[PBE] rock-salt cadmium oxide (001), 21.5 Å slab: ⟨dNN⟩ = 2.387 Å, separation of the film's two opposite outermost atomic planes = 19.14 Å, minimum nearest-neighbour distance = 2.378 Å
[LDA] manganese pyrovanadate (010) (space group #12), 12.8 Å slab: ⟨dNN⟩ = 1.765 Å, separation of the film's two opposite outermost atomic planes = 11.50 Å, minimum nearest-neighbour distance = 1.691 Å
[PBE] LiP5 (space group Pna21), (100) surface, 5.3 Å film: ⟨dNN⟩ = 2.274 Å, separation of the film's two opposite outermost atomic planes = 3.804 Å, minimum nearest-neighbour distance = 2.206 Å
[PBEsol] ordered Na0.5Li0.5S (010) (space group #12), 4.6 Å slab: ⟨dNN⟩ = 2.381 Å, separation of the film's two opposite outermost atomic planes = 2.583 Å, minimum nearest-neighbour distance = 2.137 Å